First-principles data

crystal	symmetry	system	method	distance from the Ni atom to its nearest neighbour, Te (charge +2) [Å]
BiSbTe3	P2/m	interstitial Ni, an ordered alloy	r2SCAN+rVV10	2.74